Computed values

amorphous InGaZnO4 (cooled at 270 K/ps), O atom (bonded to 1 In, 1 Ga and 1 Zn; 1.46 Å from the defect) at interstitial H (charge +1; as a hydroxyl; nearest metals Zn at 2.4 Å, Zn at 2.5 Å, Zn at 2.6 Å, Ga at 2.6 Å and In at 2.6 Å) by HSE06 on r2SCAN geometries (remark: such values missed their lab check; a learned potential made the glass) -> NQCC C_Q for ¹⁷O 3.98 MHz